Computed values

[r2SCAN+rVV10] strontium cadmium bromide SrCd2Br6 in P-31m, (0001) surface plane, against: CdTe: semilocal ionisation energy = 7.63 eV, semilocal electron affinity = 4.07 eV
[r2SCAN+rVV10] silver copper aluminum telluride AgCuAl2Te4 in I-42m, (001) surface plane: semilocal ionisation energy = 5.35 eV, semilocal electron affinity = 4.17 eV